{"compound": "Li3ScI6", "space_group": "C2", "method": "r2SCAN with spin–orbit coupling", "valence spin splitting [meV]": 0.00, "conduction spin splitting [meV]": 0.00}
{"compound": "NaNb3Te4O16", "space_group": "P21/m", "method": "r2SCAN with spin–orbit coupling", "valence spin splitting [meV]": 0.00, "valence spin splitting coefficient α [eV Å]": 0.00, "conduction spin splitting [meV]": 0.00, "conduction spin splitting coefficient α [eV Å]": 0.00}
{"compound": "Sr2(HF)2(HF2)2(PF6)F", "space_group": "P4122", "method": "r2SCAN with spin–orbit coupling", "valence spin splitting [meV]": 0.00, "conduction spin splitting [meV]": 0.00}
{"compound": "La4Zr3O12", "space_group": "P1", "method": "r2SCAN with spin–orbit coupling", "valence spin splitting [meV]": 23, "conduction spin splitting [meV]": 0.00}
{"compound": "C5H12GaN", "space_group": "P21/c", "method": "r2SCAN with spin–orbit coupling", "valence spin splitting [meV]": 0.00, "valence spin splitting coefficient α [eV Å]": 0.00, "conduction spin splitting [meV]": 0.00, "conduction spin splitting coefficient α [eV Å]": 0.00}
{"compound": "wolframite InNbO4", "method": "r2SCAN with spin–orbit coupling", "valence spin splitting [meV]": 0.00, "valence spin splitting coefficient α [eV Å]": 0.00, "conduction spin splitting [meV]": 0.00, "conduction spin splitting coefficient α [eV Å]": 0.00}
{"compound": "SrZn2Cl6", "space_group": "C2/c", "method": "r2SCAN with spin–orbit coupling", "valence spin splitting [meV]": 0.00, "valence spin splitting coefficient α [eV Å]": 0.00, "conduction spin splitting [meV]": 0.00, "conduction spin splitting coefficient α [eV Å]": 0.00}
{"compound": "C6H4CuNO2", "space_group": "Fdd2", "method": "r2SCAN with spin–orbit coupling", "valence spin splitting [meV]": 1, "conduction spin splitting [meV]": 0.00}
{"compound": "LiPbI3", "space_group": "P21/m", "method": "r2SCAN with spin–orbit coupling", "valence spin splitting [meV]": 0.00, "valence spin splitting coefficient α [eV Å]": 0.00, "conduction spin splitting [meV]": 0.00, "conduction spin splitting coefficient α [eV Å]": 0.00}
{"compound": "NH4AlBP2O8(OH)", "space_group": "P21/c", "method": "r2SCAN with spin–orbit coupling", "valence spin splitting [meV]": 0.00, "valence spin splitting coefficient α [eV Å]": 0.00, "conduction spin splitting [meV]": 0.00, "conduction spin splitting coefficient α [eV Å]": 0.00}
{"compound": "Zr2ICl5", "space_group": "Amm2", "method": "r2SCAN with spin–orbit coupling", "valence spin splitting [meV]": 0.00, "conduction spin splitting [meV]": 0.00}
{"compound": "Tl2CeGeS4", "space_group": "P2/m", "method": "r2SCAN with spin–orbit coupling", "valence spin splitting [meV]": 0.00, "valence spin splitting coefficient α [eV Å]": 0.00, "conduction spin splitting [meV]": 0.00, "conduction spin splitting coefficient α [eV Å]": 0.00}
{"compound": "Cs2PtI4Br2", "space_group": "I4/mmm", "method": "r2SCAN with spin–orbit coupling", "valence spin splitting [meV]": 0.00, "valence spin splitting coefficient α [eV Å]": 0.00, "conduction spin splitting [meV]": 0.00, "conduction spin splitting coefficient α [eV Å]": 0.00}
{"compound": "Ti2Sn3O10", "space_group": "Cmm2", "method": "r2SCAN with spin–orbit coupling", "valence spin splitting [meV]": 0.00, "conduction spin splitting [meV]": 0.00}
{"compound": "Cs3Pb2PaS6", "space_group": "C2/m", "method": "r2SCAN with spin–orbit coupling", "valence spin splitting [meV]": 0.00, "valence spin splitting coefficient α [eV Å]": 0.00, "conduction spin splitting [meV]": 0.00, "conduction spin splitting coefficient α [eV Å]": 0.00}
{"compound": "Na7Al(CO3)2(HCO3)2F4", "space_group": "P-1", "method": "r2SCAN with spin–orbit coupling", "valence spin splitting [meV]": 0.00, "valence spin splitting coefficient α [eV Å]": 0.00, "conduction spin splitting [meV]": 0.00, "conduction spin splitting coefficient α [eV Å]": 0.00}
{"compound": "Bi3Mg2Sb3O14", "space_group": "R-3m", "method": "r2SCAN with spin–orbit coupling", "valence spin splitting [meV]": 0.00, "valence spin splitting coefficient α [eV Å]": 0.00, "conduction spin splitting [meV]": 0.00, "conduction spin splitting coefficient α [eV Å]": 0.00}
{"compound": "C11H9N5O8", "space_group": "Cc", "method": "r2SCAN with spin–orbit coupling", "valence spin splitting [meV]": 0.00, "conduction spin splitting [meV]": 0.00}
{"compound": "tetragonal As2O5", "method": "r2SCAN with spin–orbit coupling", "valence spin splitting [meV]": 0.00, "conduction spin splitting [meV]": 0.00}
{"compound": "Cs2NaSe2", "space_group": "C2/m", "method": "r2SCAN with spin–orbit coupling", "valence spin splitting [meV]": 0.00, "valence spin splitting coefficient α [eV Å]": 0.00, "conduction spin splitting [meV]": 0.00, "conduction spin splitting coefficient α [eV Å]": 0.00}
{"compound": "C18H32N8O2", "space_group": "P-1", "method": "r2SCAN with spin–orbit coupling", "valence spin splitting [meV]": 0.00, "valence spin splitting coefficient α [eV Å]": 0.00, "conduction spin splitting [meV]": 0.00, "conduction spin splitting coefficient α [eV Å]": 0.00}
{"compound": "AgSn2(PO4)3", "space_group": "R-3c", "method": "r2SCAN with spin–orbit coupling", "valence spin splitting [meV]": 0.00, "valence spin splitting coefficient α [eV Å]": 0.00, "conduction spin splitting [meV]": 0.00, "conduction spin splitting coefficient α [eV Å]": 0.00}
{"compound": "Ba2Ag2Se3", "space_group": "C2/m", "method": "r2SCAN with spin–orbit coupling", "valence spin splitting [meV]": 0.00, "valence spin splitting coefficient α [eV Å]": 0.00, "conduction spin splitting [meV]": 0.00, "conduction spin splitting coefficient α [eV Å]": 0.00}
{"compound": "MgAl2(PO4)2(OH)2·8H2O", "space_group": "P-1", "method": "r2SCAN with spin–orbit coupling", "valence spin splitting [meV]": 0.00, "valence spin splitting coefficient α [eV Å]": 0.00, "conduction spin splitting [meV]": 0.00, "conduction spin splitting coefficient α [eV Å]": 0.00}
{"compound": "Ge2IBr3", "space_group": "C2/m", "method": "r2SCAN with spin–orbit coupling", "valence spin splitting [meV]": 0.00, "valence spin splitting coefficient α [eV Å]": 0.00, "conduction spin splitting [meV]": 0.00, "conduction spin splitting coefficient α [eV Å]": 0.00}
{"compound": "Cs2AuBr7", "space_group": "I4/mmm", "method": "r2SCAN with spin–orbit coupling", "valence spin splitting [meV]": 0.00, "valence spin splitting coefficient α [eV Å]": 0.00, "conduction spin splitting [meV]": 0.00, "conduction spin splitting coefficient α [eV Å]": 0.00}
{"compound": "Rb3AlAs2", "space_group": "Ibam", "method": "r2SCAN with spin–orbit coupling", "valence spin splitting [meV]": 0.00, "valence spin splitting coefficient α [eV Å]": 0.00, "conduction spin splitting [meV]": 0.00, "conduction spin splitting coefficient α [eV Å]": 0.00}
{"compound": "C18H42O2OsP2", "space_group": "P-1", "method": "r2SCAN with spin–orbit coupling", "valence spin splitting [meV]": 0.00, "valence spin splitting coefficient α [eV Å]": 0.00, "conduction spin splitting [meV]": 0.00, "conduction spin splitting coefficient α [eV Å]": 0.00}
{"compound": "C16H14BrNO2", "space_group": "P21", "method": "r2SCAN with spin–orbit coupling", "valence spin splitting [meV]": 0.00, "conduction spin splitting [meV]": 0.00}
{"compound": "CuInZrSe2S", "space_group": "Cmcm", "method": "r2SCAN with spin–orbit coupling", "valence spin splitting [meV]": 0.00, "valence spin splitting coefficient α [eV Å]": 0.00, "conduction spin splitting [meV]": 0.00, "conduction spin splitting coefficient α [eV Å]": 0.00}
{"compound": "Na5AlO4", "space_group": "Pbca", "method": "r2SCAN with spin–orbit coupling", "valence spin splitting [meV]": 0.00, "valence spin splitting coefficient α [eV Å]": 0.00, "conduction spin splitting [meV]": 0.00, "conduction spin splitting coefficient α [eV Å]": 0.00}
{"compound": "Bi14Mo5O36", "space_group": "C2", "method": "r2SCAN with spin–orbit coupling", "valence spin splitting [meV]": 1, "conduction spin splitting [meV]": 18}